DFT results

## bilayer of α-In2Se3-type In2Te3 (fourfold side down) in AbBcA CaAbC stacking, stacking sequence read from the bottom up, capital letters denote anions
optB86b-vdW results
remark: not checked against measurements; rough, as the gap is nearly or fully closed; a layer's own planes slip at some shifts, so it may keep its form only by symmetry
valence band edge E_v relative to the vacuum above the top surface: -5.598 eV
conduction band edge with respect to the vacuum level above the slab: -5.551 eV

## a bilayer of α-In2Se3-type Al2Se3 (fourfold side down) on α-In2Se3-type Al2Se3 (fourfold side up) in AcBbA BaAcB stacking, sites lettered from the bottom, anions in capitals
LDA results
remark: not checked against measurements
valence band edge E_v relative to the vacuum above the top surface: -6.630 eV
conduction band edge with respect to the vacuum level above the slab: -5.279 eV

## a bilayer of HfSSe (Se-Hf-S from the bottom) on HfSSe (S-Hf-Se from the bottom) in AbC AbC stacking, sites lettered from the bottom, anions in capitals
HSE06 on r²SCAN+rVV10 geometries results
remark: not checked against measurements
E_v(Γ) vs. top-surface vacuum level: -6.314 eV
fraction of the VBM state localized on layer 1 from the bottom: 50 %
fraction of the VBM state localized on layer 2 from the bottom: 50 %
E_C(M) − E_vac,top: -4.835 eV
CBM weight on layer 1 from the bottom: 50 %
CBM weight on layer 2 from the bottom: 50 %

## a bilayer of SnSSe (Se-Sn-S from the bottom) on SnSe2 in AbC AbC stacking, sites lettered from the bottom, anions in capitals, strained to a common lattice
rev-vdW-DF2 with spin-orbit coupling results
remark: not checked against measurements
E_v(Γ) vs. top-surface vacuum level: -6.310 eV
fraction of the VBM state localized on layer 1 from the bottom: 90 %
fraction of the VBM state localized on layer 2 from the bottom: 10 %
E_C(M) − E_vac,top: -5.789 eV
CBM weight on layer 1 from the bottom: 54 %
CBM weight on layer 2 from the bottom: 46 %

## a bilayer of ZrSSe (Se-Zr-S from the bottom) on ZrS2 in AbC BaC stacking, sites lettered from the bottom, anions in capitals, strained to a common lattice
LDA results
remark: not checked against measurements
valence band edge E_v relative to the vacuum above the top surface: -5.858 eV
conduction band edge with respect to the vacuum level above the slab: -5.578 eV

## bilayer ZnCl2 with CdI2-type layers in parallel AbC BcA registry, stacking sequence read from the bottom up, capital letters denote anions
HSE06 on r²SCAN+rVV10 geometries results
remark: not checked against measurements
valence band edge relative to the vacuum level above the top surface (at 0.22 of the distance from Γ to M): -8.751 eV
fraction of the VBM state localized on layer 1 from the bottom: 50 %
fraction of the VBM state localized on layer 2 from the bottom: 50 %
conduction band minimum at Γ relative to the top vacuum level: -2.719 eV
CBM weight on layer 1 from the bottom: 50 %
CBM weight on layer 2 from the bottom: 50 %

## bilayer PbBr2 with CdI2-type layers in parallel AbC BcA registry, stacking sequence read from the bottom up, capital letters denote anions
LDA results
remark: not checked against measurements
valence band edge E_v relative to the vacuum above the top surface: -6.905 eV
conduction band edge with respect to the vacuum level above the slab: -4.468 eV

## PtSe2-supported PtSSe layer (Se-Pt-S upward) in AbC BaC registry, stacking notation starts at the bottom, capitals mark anions, common in-plane lattice imposed on the layers
rev-vdW-DF2 with spin-orbit coupling results
remark: not checked against measurements
VBM relative to the vacuum level above (at 0.24 of the way from Γ to K): -6.027 eV
fraction of the VBM state localized on layer 1 from the bottom: 55 %
fraction of the VBM state localized on layer 2 from the bottom: 45 %
conduction band minimum (CBM) relative to the top-side vacuum level, at 0.50 of the way from Γ to M: -5.414 eV
CBM weight on layer 1 from the bottom: 59 %
CBM weight on layer 2 from the bottom: 41 %

## bilayer of MoSiGeN4 (N-Ge-N-Mo-N-Si-N from the bottom) on MoSiGeN4 (N-Si-N-Mo-N-Ge-N from the bottom) in AbBcBbA CbBaBbC stacking, stacking sequence read from the bottom up, capital letters denote anions
HSE06 on r²SCAN+rVV10 geometries results
remark: not checked against measurements
E_v(Γ) vs. top-surface vacuum level: -5.559 eV
fraction of the VBM state localized on layer 1 from the bottom: 50 %
fraction of the VBM state localized on layer 2 from the bottom: 50 %
CBM energy at the K point referenced to the top-surface vacuum level: -3.764 eV
CBM weight on layer 1 from the bottom: 50 %
CBM weight on layer 2 from the bottom: 50 %

## 180°-twisted heterobilayer of MgCl2 atop PtS2 with the stacking sequence AbC AcB, stacking notation starts at the bottom, capitals mark anions, common in-plane lattice imposed on the layers
r²SCAN+rVV10 results
remark: not checked against measurements
VBM relative to the vacuum level above (at 0.25 of the way from Γ to K): -6.477 eV
fraction of the VBM state localized on layer 1 from the bottom: 98 %
fraction of the VBM state localized on layer 2 from the bottom: 2 %
conduction band minimum (CBM) relative to the top-side vacuum level, at 0.46 of the way from Γ to M: -4.486 eV
CBM weight on layer 1 from the bottom: 99 %
CBM weight on layer 2 from the bottom: 1 %

## an SnS-type monolayer of SnGeS2 (Ge and S above, Sn and S below), relaxed from a polar start
LDA results
remark: not checked against measurements
valence band edge E_v relative to the vacuum above the top surface: -5.012 eV
conduction band edge with respect to the vacuum level above the slab: -3.773 eV

## AbbA BcA-stacked SnSSe/GaSe heterobilayer with SnSSe on top (S-Sn-Se from the bottom), stacking notation starts at the bottom, capitals mark anions, common in-plane lattice imposed on the layers
rev-vdW-DF2 results
remark: not checked against measurements
valence band edge E_v relative to the vacuum above the top surface: -5.759 eV
conduction band edge with respect to the vacuum level above the slab: -5.331 eV

## bilayer of H-MoSTe (S-Mo-Te from the bottom) on H-MoSTe (Te-Mo-S from the bottom) in AbA CbC stacking, stacking sequence read from the bottom up, capital letters denote anions
HSE06 on r²SCAN+rVV10 geometries results
remark: not checked against measurements
E_v(Γ) vs. top-surface vacuum level: -3.930 eV
fraction of the VBM state localized on layer 1 from the bottom: 50 %
fraction of the VBM state localized on layer 2 from the bottom: 50 %
CBM energy at the K point referenced to the top-surface vacuum level: -3.235 eV
CBM weight on layer 1 from the bottom: 50 %
CBM weight on layer 2 from the bottom: 50 %

## 6-layer MoS2 (stacking AbA, CaC, AbA, BcB, CaC, AbA), stacking sequence read from the bottom up, capital letters denote anions
LDA results
remark: not checked against measurements
valence band edge E_v relative to the vacuum above the top surface: -5.534 eV
conduction band edge with respect to the vacuum level above the slab: -4.859 eV

## a bilayer of GaSe-type GaInSe2 (Se-In-Ga-Se from the bottom) on GaSe-type GaInSe2 (Se-Ga-In-Se from the bottom) in AbbA BccB stacking, sites lettered from the bottom, anions in capitals
rev-vdW-DF2 with spin-orbit coupling results
remark: not checked against measurements
VBM relative to the vacuum level above (at 0.19 of the way from Γ to K): -5.655 eV
fraction of the VBM state localized on layer 1 from the bottom: 50 %
fraction of the VBM state localized on layer 2 from the bottom: 50 %
conduction band minimum at Γ relative to the top vacuum level: -4.721 eV
CBM weight on layer 1 from the bottom: 50 %
CBM weight on layer 2 from the bottom: 50 %

## CuYP2Se6 monolayer with the CuInP2S6 prototype structure, polarization up, relaxed from polar initial positions
r2SCAN results
remark: not checked against measurements; another form is lower than the polar one
valence band edge E_v relative to the vacuum above the top surface: -5.797 eV
conduction band edge with respect to the vacuum level above the slab: -4.031 eV

## bilayer of GaSe-type GaInS2 (S-In-Ga-S from the bottom) on ZrS2 in AbC AbbA stacking, stacking notation starts at the bottom, capitals mark anions, common in-plane lattice imposed on the layers
LDA results
remark: not checked against measurements
valence band edge E_v relative to the vacuum above the top surface: -6.074 eV
conduction band edge with respect to the vacuum level above the slab: -5.118 eV

## AlGaSeTe2 monolayer of the α-In2Se3 structure type, stacked Te-Al-Se-Ga-Te upward from the bottom, relaxed from a polar start, tetrahedral metal below and octahedral metal above
LDA results
remark: not checked against measurements; the polar form is unstable; another form is lower than the polar one
valence band edge E_v relative to the vacuum above the top surface: -5.549 eV
conduction band edge with respect to the vacuum level above the slab: -5.086 eV

## a bilayer of GaSe-type Ga2SSe (Se-Ga-Ga-S from the bottom) on GaS in AbbA BccB stacking, sites lettered from the bottom, anions in capitals, strained to a common lattice
rev-vdW-DF2 with spin-orbit coupling results
remark: not checked against measurements
E_v(Γ) vs. top-surface vacuum level: -6.171 eV
fraction of the VBM state localized on layer 1 from the bottom: 0.00 %
fraction of the VBM state localized on layer 2 from the bottom: 100 %
conduction band minimum at Γ relative to the top vacuum level: -4.471 eV
CBM weight on layer 1 from the bottom: 84 %
CBM weight on layer 2 from the bottom: 16 %

## AbA–BcB stacking of bilayer WSSe with its Se-W-S sheets in Se-to-Se contact, anion sites in capitals, lowest plane first, at a biaxial strain of -2%
optB86b-vdW results
remark: not checked against measurements
valence band edge E_v relative to the vacuum above the top surface: -5.898 eV
conduction band edge with respect to the vacuum level above the slab: -4.457 eV

## bilayer of boron phosphide on WSSe (S-W-Se from the bottom) in AbA Cb stacking, stacking notation starts at the bottom, capitals mark anions, common in-plane lattice imposed on the layers
rev-vdW-DF2 with spin-orbit coupling results
remark: not checked against measurements
VBM at K relative to the vacuum level above: -4.824 eV
fraction of the VBM state localized on layer 1 from the bottom: 90 %
fraction of the VBM state localized on layer 2 from the bottom: 10 %
CBM energy at the K point referenced to the top-surface vacuum level: -4.443 eV
CBM weight on layer 1 from the bottom: 2 %
CBM weight on layer 2 from the bottom: 98 %

## AcBbA BcCaB-stacked bilayer In2S3 (α-In2Se3 structure) with the tetrahedral sides facing each other, anion sites in capitals, lowest plane first, at a biaxial strain of -2%
r²SCAN+rVV10 results
remark: not checked against measurements; a layer's own planes slip at some shifts, so it may keep its form only by symmetry
valence band edge relative to the vacuum level above the top surface (at 0.12 of the distance from Γ to M): -7.286 eV
fraction of the VBM state localized on layer 1 from the bottom: 100 %
fraction of the VBM state localized on layer 2 from the bottom: 0.00 %
conduction band minimum at Γ relative to the top vacuum level: -5.865 eV
CBM weight on layer 1 from the bottom: 48 %
CBM weight on layer 2 from the bottom: 52 %

## monolayer boron phosphide on a polar monolayer of α-In2Se3-type Ga2S3, 2×2 on √3×√3 cells, rotated by 30°, the polar layer strained to fit, the polar layer's dipole away from boron phosphide, which lies on its sixfold side
r²SCAN+rVV10 results
remark: not checked against measurements
valence band top relative to E_vac on the upper side, at the folded-zone K point of the supercell: -5.345 eV
fraction of the VBM state localized on layer 1 from the bottom: 7 %
fraction of the VBM state localized on layer 2 from the bottom: 93 %
conduction-band minimum (CBM) at Γ in the folded zone, measured from the upper vacuum level: -5.136 eV
CBM weight on layer 1 from the bottom: 100 %
CBM weight on layer 2 from the bottom: 0.00 %

## bilayer PbCl2 with CdI2-type layers in parallel AbC BcA registry, stacking sequence read from the bottom up, capital letters denote anions
r²SCAN+rVV10 results
remark: not checked against measurements
VBM relative to the vacuum level above (at 0.88 of the way from Γ to K): -7.555 eV
fraction of the VBM state localized on layer 1 from the bottom: 50 %
fraction of the VBM state localized on layer 2 from the bottom: 50 %
conduction band minimum at Γ relative to the top vacuum level: -4.098 eV
CBM weight on layer 1 from the bottom: 50 %
CBM weight on layer 2 from the bottom: 50 %